GGA-PBEsol run on keatite (silicon dioxide), ε_[110] = -4.5%, uniaxial finished: strain-induced change in total energy = 5.575 meV atom⁻¹, tension-positive uniaxial stress = -2.409 GPa
GGA-PBEsol run on AlTi5 in #65, +0.8% (001) biaxial strain finished: strain-induced change in total energy = 0.799 meV atom⁻¹, mean in-plane normal stress in the tension-positive convention = 1.060 GPa
PET-OMat-S (machine-learned potential) run on Pd3Rh2 in #166, uniaxial [1-100] strain of +1.6%, laterally clamped finished: strain-induced change in total energy = 3.273 meV atom⁻¹, tension-positive uniaxial stress = 4.333 GPa
SCAN+rVV10 run on dimagnesium carbide in #225, uniaxial [111] strain of +2%, laterally clamped finished: strain-induced change in total energy = 2.881 meV atom⁻¹, tension-positive uniaxial stress = 3.396 GPa
MACE-MPA-0 (machine-learned potential) run on SnGe4Se3Te2 in I4mm, -1% biaxial strain in the (110) plane finished: strain-induced change in total energy = 1.812 meV atom⁻¹, mean in-plane normal stress in the tension-positive convention = -1.147 GPa
PET-OMat-S+D3(BJ) (machine-learned potential) run on Be2BO3H in R-3c, +3% biaxial strain in the (0001) plane, other dimensions held finished: strain-induced change in total energy = 23.10 meV atom⁻¹, mean in-plane normal stress in the tension-positive convention = 11.98 GPa
CHGNet 0.3.0 (machine-learned potential) run on Ti4WCu3 in P4/mmm, -3% biaxial strain in the (100) plane finished: strain-induced change in total energy = 4.761 meV atom⁻¹, mean in-plane normal stress in the tension-positive convention = -1.651 GPa
GGA-PBEsol run on AuRbF6 in #148, +0.5% (0001) biaxial strain finished: strain-induced change in total energy = -0.215 meV atom⁻¹, mean in-plane normal stress in the tension-positive convention = 0.166 GPa